Calculated properties

r2SCAN+U predicts that ZnNi₂O₄ (I4₁/a, tetragonal) (at T = 300 K) has a percentage ratio of third-order to harmonic forces under classical thermal sampling of 16, a four-phonon share of heat-carrying phonon scattering in per cent of 3 and a percent of lattice heat conduction due to interband phonon tunneling of 2.